Task: estimate the PBEsol result for Ag4CuS2 in R-3m.
Answer: energy of formation 0.0 eV/atom

Q: What does MACE-MPA-0 (machine-learned potential) give for V₆Pd₃Ni₂Ag in C2/m?
A: The energy of formation is 0.0 eV/atom.

Task: estimate the vdW-DF3-opt2 result for Cu12AlGe3 in Im-3m (remark: doubtful: it includes the strain energy of another functional's geometry).
Answer: energy of formation 0.0 eV/atom

Task: estimate the PET-OMat-S+D3(BJ) (machine-learned potential) result for Cs₂NiBi₂ in Cmcm.
Answer: energy of formation -0.2 eV/atom

Q: What does r2SCAN give for Sc₄Ir₂Pt in R3̄m?
A: The energy of formation is -1.1 eV/atom.

Q: What does r2SCAN give for La₃Cu in Imm2?
A: The energy of formation is 0.0 eV/atom.

Task: estimate the HSE06 result for CsK₂Br₃ in Immm.
Answer: energy of formation -1.9 eV/atom

Task: estimate the PET-OMat-S (machine-learned potential) result for TiCr₆P₄ in P6̄m2.
Answer: energy of formation -0.6 eV/atom

Q: What does r2SCAN give for BaMg2AuSi in I4mm?
A: The energy of formation is -0.5 eV/atom.

Task: estimate the r2SCAN-L result for Sn₆Se₅ in C2/m (remark: doubtful: it includes the strain energy of another functional's geometry).
Answer: energy of formation -0.3 eV/atom

Task: estimate the SevenNet-0 (machine-learned potential) result for Co₂NiAl₅ in I4mm.
Answer: energy of formation -0.5 eV/atom

Q: What does r2SCAN give for Hf₄ZnAlN₂ in P6̄m2?
A: The energy of formation is -1.1 eV/atom.

Task: estimate the PET-OMat-S (machine-learned potential) result for NiAg₂Al₅ in R3m.
Answer: energy of formation -0.1 eV/atom

Q: What does r2SCAN give for TaNb2Mo5 in I4/mmm?
A: The energy of formation is -0.1 eV/atom.

Q: What does PBEsol give for YRhBi₂ in P4/nmm?
A: The energy of formation is -0.6 eV/atom.

Task: estimate the r2SCAN+SOC result for Ti₂GaGe₃ in Amm2 (remark: doubtful: it includes the strain energy of another functional's geometry).
Answer: energy of formation -0.5 eV/atom